bare (110) face of RuAl, surface Ru atom (bonded to H, 6 Al and 4 Ru; level with the adsorbate-free surface's top heavy atom) beside intact adsorbed Ru(EtCp)2, adsorbate coverage of 1.00 per nm² by r2SCAN ΔSCF on r2SCAN+rVV10 geometries (remark: its lab check passed, but had no case like this; partly dissociated, with a bond stretched by over 18%; at best metastable, as a reacted form is lower) -> Ru 3d5/2 binding energy shift relative to the substrate peak -0.05 eV, initial-state contribution to the Ru 3d5/2 core-level shift relative to the substrate peak 0.00 eV, Ru 3d5/2 XPS shift due to final-state effects, measured from the substrate's own peak -0.05 eV